Crystal & Space group & Case & Method & Remark & Surface energy [J/m^2] \\
\hline
WNb$_{2}$HfN$_{4}$ & P$\bar{6}$m2 & (11$\bar{2}$0) surface, 5.9 Å slab & r²SCAN+SOC & doubtful: it includes the strain energy of another functional's geometry & 2.25 \\
BiSn$_{2}$Ga$_{2}$ & I4/mmm & (101) surface, 3.8 Å slab & DFT (PBEsol) & - & 0.62 \\
Ni6AuZn5 & P2/m & (001) surface, 6.2 Å film & DFT (PBEsol) & doubtful: the cell's symmetry or starting geometry may have kept it from a lower structure & 1.84 \\
Co$_{2}$Mn$_{3}$ & C2/c & (001) surface, 5.8 Å slab & MEAM (force field) & - & 1.74 \\
Ga$_{2}$AgAsSe$_{2}$ & I$\bar{4}$m2 & (100) surface, 8.0 Å slab & DFT (r2SCAN) & - & 0.48 \\
ZrAg$_{2}$Sr$_{2}$S$_{5}$ & C2/m & (010) surface, 3.9 Å slab & PET-MAD-S 1.6 (machine-learned potential) & - & 0.47 \\
PdIr$_{4}$Sc$_{5}$ & P4/mmm & (110) surface, 4.5 Å slab & DFT-LDA & doubtful: it includes the strain energy of another functional's geometry & 2.09 \\
Sn$_{2}$PtPd$_{2}$ & Cmc2$_{1}$ & (100) surface, 4.3 Å slab & r²SCAN+D3(BJ)-ATM & - & 1.32 \\